r2SCAN run on NiIrSi (space group Pnma) finished: calculated band gap with spin-orbit coupling = 0.00 eV
HSE06 run on Y3TeO7 (space group Cmcm) finished: calculated band gap with spin-orbit coupling = 0.00 eV
r2SCAN run on NiPd6Au2 (space group Fmmm) finished: calculated band gap with spin-orbit coupling = 0.00 eV
r2SCAN run on TaFeCo2 (space group P4/mmm) finished: calculated band gap with spin-orbit coupling = 0.00 eV
HSE06 run on CuInS2 (copper indium disulfide) (space group P3m1) finished: calculated band gap with spin-orbit coupling = 0.00 eV [measured: CuInS2 (chalcopyrite, I-42d): band gap = 1.5 eV]
HSE06 run on WMo3Te4S4 (space group P-6m2) finished: calculated band gap with spin-orbit coupling = 0.00 eV
HSE06 run on BiMgTeO6 (space group P-31c) finished: calculated band gap with spin-orbit coupling = 0.00 eV
HSE06 run on Y5SbP4 (space group R-3m) finished: calculated band gap with spin-orbit coupling = 0.00 eV
HSE06 run on Sr3In2Sn4 (space group C2/m) finished: calculated band gap with spin-orbit coupling = 0.00 eV
r2SCAN run on CrMn6SnN2 (space group P4/mmm) finished: calculated band gap with spin-orbit coupling = 0.00 eV
r2SCAN run on Ta4CoRh5 (space group P-1) finished: calculated band gap with spin-orbit coupling = 0.00 eV
r2SCAN run on Mn2IrAl (space group F-43m) finished: calculated band gap with spin-orbit coupling = 0.00 eV
HSE06 run on LiPaPt2P2 (space group P-3m1) finished: calculated band gap with spin-orbit coupling = 0.00 eV
r2SCAN run on Pt3AgB (space group R-3m) finished: calculated band gap with spin-orbit coupling = 0.00 eV
r2SCAN run on La2IrAgZn (space group P21/m) finished: calculated band gap with spin-orbit coupling = 0.00 eV
r2SCAN run on Pt4CuZn3 (space group I4/mmm) finished: calculated band gap with spin-orbit coupling = 0.00 eV
r2SCAN run on BaCu4SbAs2 (space group P4/mmm) finished: calculated band gap with spin-orbit coupling = 0.00 eV
r2SCAN+rVV10 run on ZrBi (space group P4/nmm) finished: calculated band gap with spin-orbit coupling = 0.00 eV
HSE06 run on SnGeP2 (space group Ima2) finished: calculated band gap with spin-orbit coupling = 0.00 eV
r2SCAN run on La2Ta3Ge4 (space group P21/c) finished: calculated band gap with spin-orbit coupling = 0.00 eV
r2SCAN run on PtAg (space group Pmmn) finished: calculated band gap with spin-orbit coupling = 0.00 eV
r2SCAN run on Ta4GaAlB2 (space group P-6m2) finished: calculated band gap with spin-orbit coupling = 0.00 eV
r2SCAN run on ZrTa4Ir5 (space group P4/mmm) finished: calculated band gap with spin-orbit coupling = 0.00 eV
r2SCAN run on Ir2CoGa (space group Fm-3m) finished: calculated band gap with spin-orbit coupling = 0.00 eV